Hf$_{2}$CSe [P6$_{3}$/mmc], neutral Hf-site vacancy, 32-atom supercell, elemental reference states by r2SCAN -> E$_{f}$ 3.57 eV
SrRuCoAs$_{2}$ [I$\bar{4}$m2], neutral Sr-site vacancy, 25-atom supercell, elemental reference states by r2SCAN -> E$_{f}$ 2.56 eV
WMoSe$_{2}$Te$_{2}$, neutral antisite W on the Mo sublattice in a sheet, 36-atom supercell, elemental reference states by TM (remark: doubtful: it includes the strain energy of another functional's geometry) -> E$_{f}$ 0.55 eV
Sn$_{4}$PtS$_{10}$ [P$\bar{3}$m1], neutral Sn-site vacancy (site 2 of 2), 45-atom supercell, elemental reference states by LDA (remark: doubtful: it includes the strain energy of another functional's geometry) -> E$_{f}$ 3.43 eV
Li$_{2}$ScMnS$_{4}$ [P2/m], neutral Cu in an interstitial position, 32-atom supercell, elemental reference states by r2SCAN -> E$_{f}$ 0.06 eV
NaPd$_{3}$Si$_{2}$ [Imm2], neutral Si-site vacancy (site 1 of 2), 36-atom supercell, elemental reference states by r2SCAN+SOC (remark: doubtful: it includes the strain energy of another functional's geometry) -> E$_{f}$ 1.95 eV
SrLaAg$_{2}$Ge$_{2}$ [P$\bar{3}$m1], neutral Ag-site vacancy, 24-atom supercell, elemental reference states by HSE06 (remark: doubtful: it includes the strain energy of another functional's geometry) -> E$_{f}$ 1.15 eV
RbAuI$_{4}$O$_{12}$ [P1], neutral O-site vacancy (site 6 of 6), 36-atom supercell, elemental reference states by r2SCAN -> E$_{f}$ 1.28 eV
Ti$_{2}$Sn$_{2}$SSe$_{7}$ [P3m1], neutral antisite S on the Se sublattice (site 7 of 7), 36-atom supercell, elemental reference states by r2SCAN+rVV10+SOC (remark: doubtful: it includes the strain energy of another functional's geometry) -> E$_{f}$ -0.28 eV
BaMg3La2 [P4/mmm], neutral La vacancy, 24-atom cell, from the pure elements by optB88-vdW (remark: doubtful: it includes the strain energy of another functional's geometry) -> E$_{f}$ 1.64 eV
Ti$_{3}$Rh$_{2}$In$_{3}$ [P$\bar{6}$2m], neutral antisite In on the Ti sublattice, 24-atom supercell, elemental reference states by HSE06 (remark: doubtful: it includes the strain energy of another functional's geometry) -> E$_{f}$ 1.35 eV
Zr2Nb2C3 [R3m], neutral Nb vacancy (3-fold site), 28-atom cell, from the pure elements by PET-OMat-S (machine-learned potential) -> E$_{f}$ 3.24 eV
Co2Sb3 [R-3c], neutral N interstitial, 30-atom cell, Co-rich by LDA (remark: doubtful: it includes the strain energy of another functional's geometry) -> E$_{f}$ 1.09 eV
BaPdGeSi2 [I4mm, No. 107], neutral Pd(Si), vs. pure elements, 45 atoms/cell by r2SCAN -> E$_{f}$ -0.11 eV
RhPd$_{2}$In$_{4}$ [I4/mmm], neutral antisite Pd on the Rh sublattice, 28-atom supercell, elemental reference states by PBEsol -> E$_{f}$ -0.19 eV
NbWS$_{2}$Se$_{2}$ [P3m1], neutral Nb-site vacancy (next to 6 Se), 48-atom supercell, elemental reference states by PET-OMAD-S (machine-learned potential) (remark: doubtful: it includes the strain energy of another functional's geometry) -> E$_{f}$ 4.48 eV
Cd$_{2}$Sn$_{3}$ZnO$_{6}$ [Cm], neutral antisite Cd on the Sn sublattice (site 3 of 3), 24-atom supercell, elemental reference states by r2SCAN+rVV10 -> E$_{f}$ 2.09 eV
Sc$_{12}$ZrAl$_{3}$ [P4/mmm], neutral Al-site vacancy (site 2 of 2), 32-atom supercell, elemental reference states by r2SCAN -> E$_{f}$ 3.54 eV
In2SnMoO8 [Cmmm], neutral Mo-on-In antisite, 24-atom cell, from the pure elements by PBEsol (remark: doubtful) -> E$_{f}$ -0.86 eV
La$_{2}$Rh$_{3}$GaSi$_{4}$ [P$\bar{4}$m2], neutral Si-site vacancy (site 3 of 3), 30-atom supercell, elemental reference states by r2SCAN+SOC (remark: doubtful: it includes the strain energy of another functional's geometry) -> E$_{f}$ 2.19 eV
cubic perovskite CsMnCl$_{3}$, neutral Cs-site vacancy, 40-atom supercell, elemental reference states by PBEsol -> E$_{f}$ 4.44 eV
SrCa3Sn4O12 [Pm], neutral O vacancy (site 8 of 8), 40-atom cell, from the pure elements by PBEsol -> E$_{f}$ 4.33 eV
La$_{2}$Rh$_{2}$Au [P4/mbm], neutral Au-site vacancy, 30-atom supercell, elemental reference states by PBEsol -> E$_{f}$ 1.96 eV
Mg$_{4}$Ag$_{3}$ [R$\bar{3}$], neutral antisite Ag on the Mg sublattice (next to 6 Ag and 2 Mg), in the silver-rich limit, using a cell of 28 atoms by OFR2 (remark: doubtful: it includes the strain energy of another functional's geometry) -> E$_{f}$ -0.16 eV
Y$_{6}$Ge$_{2}$BiTe$_{3}$ [C2/m], neutral antisite Bi on the Ge sublattice, 36-atom supercell, elemental reference states by optB88-vdW (remark: doubtful: it includes the strain energy of another functional's geometry) -> E$_{f}$ 0.41 eV
Ta$_{4}$Mo$_{3}$Ir [Pmmm], neutral Ta-site vacancy (next to 2 Ir and 6 Mo), 32-atom supercell, elemental reference states by r2SCAN+SOC -> E$_{f}$ 4.60 eV
SrCa$_{2}$Zn$_{2}$Si$_{2}$ [R$\bar{3}$m], neutral Zn-site vacancy, 28-atom supercell, elemental reference states by PET-OMat-S (machine-learned potential) -> E$_{f}$ 1.24 eV
Sn$_{2}$Ge$_{5}$C [Pm], neutral Ge-site vacancy (site 4 of 5), 32-atom supercell, elemental reference states by PET-MAD-S 1.6 (machine-learned potential) (remark: doubtful: a label or description may not fit the structure that was computed) -> E$_{f}$ 0.54 eV
TaNb$_{7}$N$_{5}$ [Amm2], neutral Nb-site vacancy (site 4 of 4), 26-atom supercell, elemental reference states by PET-OMat-S (machine-learned potential) -> E$_{f}$ 2.09 eV
CaLaSe2 [I41/amd], neutral Se vacancy, 32-atom cell, from the pure elements by LDA (remark: doubtful: it includes the strain energy of another functional's geometry) -> E$_{f}$ 4.81 eV
In$_{3}$GaSb$_{4}$ [C2], neutral Sb-site vacancy (site 2 of 2), 24-atom supercell, elemental reference states by HSE06 (remark: doubtful: it includes the strain energy of another functional's geometry) -> E$_{f}$ 0.69 eV
Cu$_{14}$ZnGe [Amm2], neutral Cu-site vacancy (site 4 of 7), 48-atom supercell, elemental reference states by HSE06 (remark: doubtful: it includes the strain energy of another functional's geometry) -> E$_{f}$ 0.86 eV